Relaxed structures from a DFT study of In on Al's site near the interface of amorphous Al2O3 on amorphous InGa3Zn2O8

They can include metastable forms and reference structures, such as a clean host or a free molecule. Learned potentials proposed many of the starting structures, and made any amorphous part.

A periodic cell (Al103Ga60In21O316Zn40, charge +2), relaxed in HSE06:
540
Lattice="11 11 0 -11 11 0 0 0 25.3497" pbc="T T T"
Al 6.793 8.429 0.102
Ga -2.698 3.862 0.167
O 5.476 6.995 0.201
O -3.184 9.338 0.245
O 8.028 9.701 0.186
Ga -2.635 15.07 0.23
In 2.467 3.803 0.324
O 0.212 9.881 0.329
O 0.363 20.986 0.279
In 2.486 14.94 0.478
O -5.424 7.189 0.686
Zn -3.561 11.252 0.709
Zn -7.361 11.691 0.683
Zn 3.52 11.728 0.706
Zn 7.845 11.656 0.84
Ga -5.577 15.992 0.887
Ga -1.331 20.225 0.921
Ga 3.128 7.191 1.037
Ga -1.487 9.06 0.981
Ga 5.52 16.265 0.998
Ga 3.495 18.37 1.004
O 3.593 5.388 1.09
O -1.966 16.574 1.141
O -2.159 5.378 1.181
In -0.166 6.141 1.235
O 1.337 7.669 1.224
O -5.255 14.091 1.198
O 5.784 14.275 1.228
O 3.662 16.497 1.178
O 1.558 18.764 1.21
In 0.047 17.229 1.261
O -2.072 2.732 1.545
O -2.121 13.971 1.629
Zn -0.112 2.904 1.664
O -8.027 13.304 1.667
O 2.938 13.328 1.711
Zn -0.18 13.84 1.721
O 0.389 1.051 1.762
O -7.669 10.133 1.752
O 3.233 10.153 1.77
O 0.292 11.95 1.797
Zn -9.509 9.728 1.915
Zn 1.385 9.778 1.919
O 6.891 8.163 2.119
O 6.344 11.464 2.12
O -2.056 10.504 2.191
O 9.078 10.654 2.189
O -4.759 11.316 2.249
O 0.761 15.446 2.286
O 0.603 4.504 2.402
O -1.206 7.749 2.36
O -1.259 18.937 2.36
Ga -4.961 13.063 2.65
Ga 6.013 13.162 2.633
O -5.071 16.602 2.622
Zn -2.781 17.559 2.587
O 3.849 7.743 2.654
O -5.033 5.56 2.838
Zn -2.794 6.368 2.801
O -7.059 7.843 2.795
Zn -2.312 3.642 3.23
Ga 5.557 7.388 3.217
O -3.78 7.988 3.16
Ga -0.755 11.34 3.214
Ga 10.386 11.44 3.205
In 7.328 10.037 3.259
Zn -2.487 14.86 3.252
Ga 3.853 9.906 3.447
Ga -5.414 7.315 3.461
Ga -7.135 9.876 3.478
In -3.733 9.987 3.528
Ga -8.165 13.035 3.451
Ga 2.812 13.028 3.492
O 0.37 9.809 3.645
O 0.413 20.861 3.602
O -6.354 13.58 3.849
O 0.864 17.733 3.759
O -3.725 13.494 3.935
O 7.279 13.471 3.94
O 4.634 13.572 3.874
Zn -6.195 15.641 3.876
Ga -0.319 19.124 3.948
O 0.923 6.743 3.963
Ga -0.347 8.061 3.98
Zn 4.738 15.618 3.951
Ga 1.224 15.809 4.029
Ga 1.237 4.835 4.103
O 5.522 9.549 4.145
O -8.115 11.368 4.143
O 2.925 11.369 4.19
O -2.536 16.463 4.22
O -2.303 5.192 4.295
Zn 2.762 7.165 4.302
O -1.008 12.821 4.314
Zn 2.718 18.145 4.251
O -1.003 1.838 4.356
O -5.597 9.681 4.445
O 1.788 2.997 4.561
O 1.72 13.956 4.584
O 3.025 16.237 4.6
O 3.123 5.268 4.662
O 8.546 10.635 4.883
O -8.085 8.896 5.03
O 3.108 8.909 4.983
O -2.385 10.687 4.968
O 5.368 7.19 5.061
Zn 1.671 10.274 5.137
Zn -9.375 10.362 5.152
Ga -2.719 12.545 5.203
Ga 8.252 12.49 5.21
O -5.894 7.165 5.259
Ga -5.554 13.481 5.564
Ga 5.443 13.453 5.588
O -5.137 15.283 5.578
O -1.016 19.032 5.608
O -1.027 8.021 5.655
O 5.875 15.263 5.65
O 0.415 15.725 5.731
O 0.514 4.693 5.849
Zn -0.355 2.934 5.932
Ga 4.835 8.826 5.921
Zn -0.372 13.927 5.871
Ga -6.468 8.792 6.029
O -4.41 12.14 6.055
O 6.6 12.137 6.1
In -3.209 4.951 6.179
In -3.272 16.068 6.185
Zn 4.746 5.898 6.356
O -2.301 2.836 6.525
In 2.423 3.852 6.53
O -2.32 13.901 6.483
In 2.345 14.889 6.488
Zn 4.762 16.806 6.545
Zn -0.276 6.344 6.599
In 9.002 9.539 6.643
Zn -0.305 17.346 6.567
In -1.913 9.581 6.731
O 0.629 10.282 6.701
O 3.983 13.486 6.715
O 0.53 21.345 6.68
O -6.968 13.442 6.751
O 4.586 10.448 6.864
O -6.523 10.407 7.011
O 6.963 9.112 7.06
O -3.928 9.186 7.275
Ga -4.751 10.814 7.327
O 0.957 2.469 7.449
O 0.889 13.518 7.445
O -1.847 5.697 7.453
O 1.305 7.074 7.479
Ga 6.333 10.826 7.468
O -1.871 16.764 7.45
O 1.211 18.127 7.476
O -4.737 17.01 7.607
O 3.613 5.104 7.711
O 4.252 8.033 7.683
Zn 1.448 11.661 7.731
O 3.402 16.144 7.693
O -4.721 5.937 7.76
O -6.825 8.025 7.846
Ga 0.854 8.765 7.815
Zn -9.498 11.594 7.786
Ga 0.774 19.818 7.774
O 8.63 11.189 8.053
O -2.092 11.294 8.071
Ga 4.388 12.982 8.419
O -0.888 8.883 8.5
Ga 3.865 9.799 8.504
Ga -6.566 12.908 8.46
In -2.975 13.216 8.48
In 8.027 13.241 8.513
O -0.977 19.949 8.485
Zn 2.865 6.718 8.683
In 6.158 7.808 8.741
Ga -7.174 9.775 8.717
O -4.883 12.144 8.669
O 6.082 12.273 8.685
Zn 2.745 17.702 8.696
In -4.858 7.82 8.828
O 3.134 11.728 8.792
O 2.099 9.457 8.927
O -9.017 9.559 8.895
O -7.861 11.739 8.922
Ga -5.588 15.831 8.901
O -3.908 14.996 9.028
Ga 5.578 15.831 9.148
Ga 0.384 2.731 9.224
Ga 0.352 13.749 9.239
Zn -2.242 16.111 9.211
O -3.801 3.987 9.304
Zn -2.17 5.14 9.252
O 5.541 9.798 9.43
O -1.33 3.211 9.512
O -1.371 14.221 9.541
O 0.206 0.845 9.64
O -6.521 14.301 9.643
O 4.453 14.355 9.63
O -5.562 9.685 9.676
Ga 9.552 10.884 9.712
O 0.284 11.873 9.689
O 1.618 3.955 9.831
Ga -1.388 10.95 9.786
O 4.844 6.311 9.924
Ga -1.512 7.939 9.95
O 1.576 14.967 9.867
Ga -1.536 18.917 9.918
O -6.116 6.294 10.045
O -3.224 7.329 9.997
O -3.259 18.343 9.96
O -0.911 6.264 10.349
Zn 1.984 11.03 10.317
O -0.981 17.236 10.346
Zn -9.129 11.056 10.386
Zn 6.278 11.304 10.529
O 8.226 12.01 10.529
O 2.129 6.922 10.629
Zn -4.702 11.23 10.559
O -2.784 12.008 10.55
O 2.04 17.914 10.625
Ga 3.08 3.341 10.828
Ga 3.061 14.381 10.84
O -1.197 9.495 11.008
O -1.228 20.472 10.986
In 0.755 5.425 11.166
In 0.674 16.401 11.202
O -8.065 9.796 11.337
O 3.029 9.802 11.339
O 2.459 12.749 11.485
O -8.582 12.761 11.531
In -1.855 2.591 11.653
Ga 4.434 6.355 11.73
In -1.853 13.581 11.689
Zn -3.169 17.296 11.73
Zn -3.141 6.315 11.77
Ga 4.462 17.357 11.836
Ga 2.212 8.299 11.891
Ga 2.185 19.26 11.902
O -0.022 3.56 11.976
O 3.57 4.659 12.035
O -5.677 12.008 12.065
O 5.34 12.035 12.06
O -0.017 14.52 12.06
O -2.805 15.441 12.137
O 3.572 15.66 12.071
O -2.75 4.462 12.182
O 6.07 6.908 12.388
O -4.898 6.888 12.471
Zn -7.309 11.121 12.526
Zn 3.691 11.174 12.522
O -0.676 1.132 12.849
O -0.698 12.045 12.815
Ga 1.077 12.532 12.766
Ga -1.15 20.087 12.83
Ga 1.111 1.563 12.867
Ga -1.122 9.111 12.864
O 3.503 7.45 12.953
O -2.478 7.852 12.977
O 0.655 8.326 13.003
O 3.488 18.466 12.998
O -2.501 18.826 12.953
O 0.623 19.315 12.999
O 0.633 5.65 13.285
O 0.637 16.634 13.299
Ga -4.804 12.839 13.414
Ga 6.206 12.866 13.413
Ga 6.746 8.24 13.518
O 1.985 11.056 13.492
Ga -4.234 8.234 13.578
O -8.993 11.087 13.55
O -2.961 13.082 13.607
O 8.048 13.11 13.623
Al 0.055 4.063 13.688
O -4.992 14.651 13.692
O 6.012 14.67 13.687
Zn 4.136 4.14 13.773
O -4.431 10.023 13.806
O 6.585 10.032 13.773
Al 0.156 15.034 13.826
Al -3.157 15.068 13.827
Zn 4.13 15.116 13.798
Al -3.157 4.085 13.855
O 1.39 13.775 14.031
O 1.295 2.886 14.098
Al 0.73 7.054 14.285
Al 0.714 18.051 14.281
O 9.706 10.04 14.393
O -1.244 10.012 14.464
O -1.433 4.034 14.628
Ga -1.536 11.926 14.58
Ga 9.468 11.965 14.585
O -1.45 14.979 14.582
O -3.481 5.591 14.823
Al 3.768 7.476 14.759
O -3.468 16.591 14.795
Al -7.254 7.492 14.856
O 4.244 5.706 15.024
O 4.216 16.694 15.038
O -5.21 7.603 15.122
O 5.79 7.609 15.074
O -7.617 9.294 15.12
O 3.398 9.265 15.068
Al 2.035 10.448 15.111
O -5.468 12.348 15.123
O 5.552 12.36 15.121
Al -8.957 10.491 15.185
O 2.134 6.787 15.263
O -0.635 7.264 15.345
Al -4.513 10.831 15.338
Al 6.525 10.846 15.303
O 2.097 17.781 15.282
O -0.655 18.305 15.326
O 3.336 3.444 15.513
O 3.326 14.407 15.528
Al -5.106 5.785 15.644
Al -5.085 16.781 15.616
Al -2.209 17.507 15.734
Al -2.198 6.482 15.751
Al 1.527 13.473 15.809
O -0.435 1.913 15.916
Al 1.481 2.541 15.872
Al 2.604 5.141 15.914
O -2.912 11.363 15.904
O 8.11 11.37 15.926
O -0.398 12.876 15.879
O 0.844 15.259 15.878
Al 2.547 16.105 15.87
Al -1.042 20.027 15.886
Al -0.996 8.973 15.964
O 0.753 9.607 16.032
O 2.349 11.906 16.046
O 0.667 20.706 16.045
O -2.689 8.207 16.101
O -8.68 11.989 16.059
O -2.709 19.235 16.077
O 0.919 4.302 16.175
Al -6.163 13.696 16.16
Al 4.839 13.688 16.181
Al -1.123 3.572 16.423
Al -1.077 14.556 16.36
O -5.234 9.79 16.543
O 5.784 9.82 16.497
O -5.109 15.117 16.473
O 5.858 15.12 16.503
Al -4.36 8.206 16.749
Al 6.605 8.219 16.707
Al 4.126 9.347 16.681
Al -6.903 9.345 16.767
O -2.778 13.853 16.938
O -1.902 16.178 16.908
O -2.844 2.871 16.97
O -1.943 5.182 16.959
O -6.923 7.627 17.014
O 4.201 7.667 17.087
O -4.247 6.366 17.189
O -4.214 17.376 17.151
Al -3.563 15.396 17.3
Al -3.615 4.426 17.377
Al -2.917 12.195 17.466
Al 8.073 12.211 17.491
O -8.074 10.216 17.63
O 2.639 16.27 17.617
O 2.76 5.341 17.656
O 3.027 10.158 17.674
O -6.59 12.944 17.654
O 4.402 12.915 17.667
O 1.64 2.549 17.836
Al 1.257 9.58 17.752
O 1.651 13.531 17.763
Al 1.167 20.661 17.776
Al -8.23 12.045 17.922
Al 2.785 11.984 17.909
O -0.691 9.085 18.083
Al 2.894 17.957 18.128
O -0.624 3.457 18.238
Al 1.303 4.36 18.241
Al 3.028 6.997 18.214
O -0.542 14.473 18.207
O 1.463 18.98 18.172
O -0.743 20.156 18.159
O 1.538 7.941 18.28
O -4.345 11.615 18.331
O 6.918 8.554 18.434
O 6.643 11.608 18.363
Al 1.27 15.308 18.367
O -4.062 8.524 18.476
O -1.505 11.787 18.455
Al 0.054 12.769 18.509
Al 0.008 1.819 18.586
O 0.226 5.72 18.622
O -10.031 11.229 18.618
O 1.044 11.16 18.573
O 9.421 11.81 18.562
O 0.246 16.761 18.616
Al -3.653 6.822 18.943
Al -1.412 16.074 18.912
Al -3.646 17.857 18.872
Al -0.168 18.487 18.881
Al -1.433 5.052 18.977
Al -0.13 7.421 18.979
O -3.346 15.736 19.02
O -1.909 17.871 19.027
O -3.408 4.792 19.102
O -1.902 6.862 19.117
Al -5.757 12.536 19.189
Al 5.218 12.563 19.217
Al -1.414 10.222 19.324
Al -4.521 10.045 19.39
Al 6.507 10.074 19.363
Al 9.51 10.237 19.426
O -6.21 9.36 19.618
O -7.487 11.946 19.658
O 3.508 11.892 19.686
O 3.473 17.791 19.77
O 3.607 6.832 19.87
O 5.006 9.301 19.972
O 2.049 4.269 20.062
O -4.999 6.442 20.056
O 6.126 6.401 20.082
O -4.963 13.9 20.128
O 5.999 13.948 20.116
O 1.921 15.183 20.102
O -2.913 10.073 20.206
O 0.579 12.824 20.221
O 0.581 1.93 20.288
O 7.997 9.926 20.331
Al -4.599 15.643 20.416
Al 1.15 11.088 20.462
Al -9.94 11.185 20.498
Al 6.177 15.725 20.509
Al -6.052 7.825 20.595
O -8.819 9.781 20.594
O -5.171 11.452 20.611
O 0.217 18.689 20.608
O -1.133 4.691 20.709
O 0.312 7.477 20.699
O 2.317 9.687 20.684
O -0.4 10.25 20.734
Al -7.134 10.484 20.651
O 5.798 11.511 20.655
O -1.088 15.796 20.66
Al 5.047 7.718 20.777
Al 3.959 10.508 20.765
Al 2.926 16.488 20.809
O -0.51 21.422 20.836
Al 3.06 5.497 20.872
Al 1.456 3.069 21.23
Al 1.285 13.988 21.271
O 4.374 15.622 21.392
Al -0.06 17.106 21.43
Al 0.15 5.811 21.549
O -4.688 8.591 21.541
Al -4.312 12.797 21.466
Al 6.597 12.895 21.48
Al 1.786 19.208 21.512
O 4.537 4.756 21.579
Al 1.849 8.104 21.59
Al -3.304 9.531 21.848
O -7.37 8.171 21.863
O -3.554 15.694 21.86
O 1.712 17.244 21.854
O -3.77 4.881 22.011
O 1.91 6.25 21.965
O 6.515 8.106 21.992
Al 7.676 9.465 22.028
O -2.597 13.217 21.972
O 8.281 13.341 21.965
Al -2.096 4.202 22.126
O 3.795 8.057 22.087
Al -1.846 14.979 22.104
O -8.16 13.472 22.236
O -9.875 11.434 22.299
O 1.127 11.351 22.255
O 2.688 13.469 22.311
O 0.58 4.017 22.395
O 0.136 14.626 22.419
O -6.988 10.923 22.461
Al -0.27 10.141 22.558
O 4.032 10.903 22.601
Al -0.271 21.249 22.629
O -1.818 9.026 22.675
Al -6.714 14.393 22.675
Al 4.137 14.429 22.675
O -1.098 6.027 22.8
O -3.808 11.029 22.832
O -5.25 13.418 22.839
O 5.629 13.479 22.845
O -1.194 17.253 22.751
O -1.773 20.144 22.802
O 7.162 11.053 22.896
Al -8.389 11.854 23.027
O 0.912 19.867 23.048
O 0.89 8.795 23.069
Al 2.546 11.822 23.083
In -4.136 17.12 23.15
Al -4.391 5.768 23.422
O -5.949 6.403 23.393
Al 8.495 12.342 23.438
Al -1.697 7.465 23.531
Al -6.725 7.92 23.454
Al -5.53 10.789 23.492
Al -2.489 12.214 23.464
Al 4.246 8.255 23.733
Al 5.499 10.951 23.683
Al -1.58 18.623 23.694
O -1.689 3.786 23.905
O -0.959 11.399 23.854
O 10.042 11.558 23.896
Al 0.06 4.048 24.034
O -3.371 7.101 24.008
O -1.738 14.902 23.98
O -5.545 9.133 24.104
Al 0.025 14.896 24.123
O 5.062 6.693 24.188
O 5.513 9.315 24.418
O -6.837 14.506 24.431
O 4.045 14.572 24.431
O -3.175 18.37 24.429
O -8.016 8.052 24.646
O 2.088 11.548 24.724
O -8.798 11.665 24.693
Al -5.146 13.553 24.743
O -4.365 4.585 24.796
O 2.864 8.159 24.783
Al 1.01 8.407 24.829
O 7.545 13.012 24.795
Al 5.699 13.721 24.778
O -4.325 15.542 24.846
Al 1.198 19.456 24.796
O -5.796 11.834 24.887
O -3.389 12.806 24.859
O 0.937 5.192 25.031
O -0.752 7.706 25.011
Al -4.374 8.178 25.033
O 5.081 12.033 24.967
O 0.95 16.119 24.973
O 0.563 2.669 25.069
O -0.534 18.785 25.081
Al 0.492 0.825 25.225
O 0.441 13.549 25.151
Al 0.378 11.728 25.252
